Calculated properties

α-cristobalite SiO2(101) with 4.9 single silanols per nm², Si atom (in Cl4Si2; bonded to 3 Cl and Si) of the adsorbed product of the step O-Si(SiCl3)Cl2* + H → O-Si(SiCl3)Cl* + HCl (earlier: Si2Cl6 binds at O-H and loses Cl as HCl; SiCl3 = trichlorosilyl), coverage 0.61 per nm² by HSE06 ΔSCF on r2SCAN+rVV10 geometries (remark: its lab check passed, but had no case like this; the product may have lower forms) → Si 2p3/2 BE (vs. E_vac of the adsorbate-free surface, one-point calibration to experiment) 108.50 eV, binding energy offset of the silicon 2p3/2 photoemission peak from the substrate's own peak -0.19 eV